Simulation summary

According to DFT (r2SCAN), BaNb4O6 (space group P4/mmm) has a ρ(300 K) of 26.0 μΩ cm.
At the r2SCAN+rVV10 level, TaSbF10 (space group P-1) shows a mean vibrational wavenumber of the Ta sublattice of 173 cm⁻¹, a mean vibrational wavenumber of the Sb sublattice of 247 cm⁻¹ and a mean vibrational wavenumber of the F sublattice of 329 cm⁻¹.